First-principles data

1. HfAl2O5 glass, reaction Hf-O + HCl → Hf-Cl + H-O of one molecule with one Hf-O bond, at one 2.11 Å bond picked as typical, with the attacked Hf bonded to 7 O, and the leaving O to 2 Al and 1 Hf at angles of 100° and 101° to the bond: PBE0-D3(BJ) on r²SCAN+rVV10 geometries (remark: the same calculation in r2SCAN+rVV10 missed its lab check on reaction energies; a learned potential made the glass; other bonds change too; the search is unsure in glasses with a metal; the molecule falls apart with no barrier; the attacked bond doesn't fully break) energy of the product minus that of the free molecule plus the empty glass 1.68 eV
2. aqueous-phase hydrolysis of the In-As linkage by H3O⁺ in the In(OH)2(H2O)-AsH2 cluster representing InAs, 4 further explicit waters, etchant at 1 mol/L, hydrolysis: PBE0-D3(BJ)/SMD//B3LYP-D4 (remark: this method missed its lab check; includes the metal's uptake of water; the metal may hold too few waters) ΔG(separated reactants → reactant complex) at 25 °C -48.0 kJ/mol, Gibbs free energy of TS1 relative to the separated reactants (3 H transfers) at 25 °C 36.9 kJ/mol, ΔG(separated reactants → intermediate) at 25 °C (bond intact, no new groups on the metal other than aqua ligands) 0.6 kJ/mol, ΔG‡(TS2) with respect to the separated reactants for In–As bond scission at 25 °C 34.2 kJ/mol, Gibbs free energy change from the separated reactants to the product complex at 25 °C 7.2 kJ/mol